Computed values

With r2SCAN+rVV10, we obtain for the band of the symmetric C-H stretch of CH3 bonded to three Ru (one mode per cell) at the reacting site after the step GaMe3 → GaMe2* + Me* on bare Ru(0001) (1.0 nm² cell) (remark: not checked against measurements; the product may have lower forms) a surface-normal component of the infrared intensity per cell of 0.0 km/mol. Calculations on an In dopant on a Ti site (In_{Ti}) in tetragonal perovskite BaTiO3 (under the most favourable growth conditions for the dopant, Δμ_In = -2.98 eV and Δμ_Ti = -8.88 eV relative to the elemental phases) with r2SCAN with HSE06 band edges (remark: the perfect host is probably unstable at 0 K; not checked against measurements) yield a formation energy at the VBM for charge state +1 of 1.00 eV.